First-principles data

Q: What does PBEsol ΔSCF on r2SCAN+rVV10 geometries give for a Cr atom (bonded to 6 C) of intact adsorbed Cr(CO)6 on bare Mo(110) surface (at a coverage of 0.89/nm²) (remark: its lab check passed, but had no case like this; its calibration, in a metal, may not carry over; less sure for a transition metal in a compound)?
A: The core-level Cr 2p3/2 binding energy (from the Fermi level, calibrated to one measured line) is 574.36 eV.

Task: estimate the RPBE ΔSCF on r2SCAN+rVV10 geometries result for a Cr atom (bonded to 6 C) of intact adsorbed Cr(CO)6 on bare NiSi(010), in the setting Pnma, whose b is the shortest axis (coverage 0.89 per nm²) (remark: its lab check passed, but had no case like this; the thin slab distorts; the surface is metastable, as it has a lower form; its calibration, in a metal, may not carry over; at best metastable, as a reacted form is lower; less sure for a transition metal in a compound).
Answer: core-level Cr 2p3/2 binding energy (from the Fermi level, calibrated to one measured line) 574.51 eV